First-principles data

ordered AlP0.5Sb0.5 [P-4m2, #115], P = 4 GPa / SCAN / electron effective mass m*: 0.26 m₀
cubic gallium phosphide, biaxial ε∥ = -1%, (001) plane / GGA-PBE / electron effective mass m*: 0.32 m₀ [expt.: GaP (F-43m): electron mass = 0.25 m_e (n-type, cyclotron mass, B along [100], pulsed-field cyclotron resonance)]
wurtzite zinc oxide / GGA-PBEsol / electron effective mass m*: 0.14 m₀ [expt.: electron mass = 0.24 m_e (298 K)]
antifluorite lithium telluride, -1.2% uniaxial deformation along [111] / GGA-PBEsol / electron effective mass m*: 0.34 m₀
ordered Ge0.5Si0.5C [P-4m2, #115], -1% uniaxial deformation along [001] / revPBE+D3(BJ) / electron effective mass m*: 0.29 m₀
ordered ZnS0.5Te0.5 [R3m, #160], -0.5% uniaxial deformation along [0001] / GLLB-SC / electron effective mass m*: 0.17 m₀
chalcopyrite-type LiPN2, -1% uniaxial deformation along [100] / r²SCAN / electron effective mass m*: 0.44 m₀
ordered Al0.25In0.75N [P-43m, #215] / AM05+SOC / electron effective mass m*: 0.08 m₀
rock-salt lead selenide, biaxial ε∥ = +1.5%, (001) plane / r²SCAN / electron effective mass m*: 0.15 m₀ [expt.: unstrained PbSe (Fm-3m): electron mass = 0.07 m_e (300 K)]
3C-silicon carbide [F-43m, #216] / TPSS (remark: doubtful: the result may have an error that comes from the set-up or the analysis) / electron effective mass m*: 0.29 m₀ [expt.: electron mass = 0.345 m_e (cubic, average mass at X valley)]
In2 N4 Sc1 Y1 [R3m, #160] / GGA-PBEsol / electron effective mass m*: 0.38 m₀
BN [F-43m], -1% biaxial strain in the (001) plane / GLLB-SC / electron effective mass m*: 0.39 m₀
GaAlBP3 [P3m1] / GGA-PBEsol / electron effective mass m*: 0.39 m₀
B1 lithium chloride / PBE+SOC / electron effective mass m*: 0.47 m₀
As1 Br1 Ca2 [R-3m, #166] / GGA-PBEsol / electron effective mass m*: 0.43 m₀
rock-salt strontium oxide [Fm-3m, #225], biaxial ε∥ = -0.5%, (111) plane / GLLB-SC / electron effective mass m*: 0.57 m₀ [expt.: unstrained SrO (Fm-3m): electron mass = 0.77 m_e (polaron, Hall mobility)]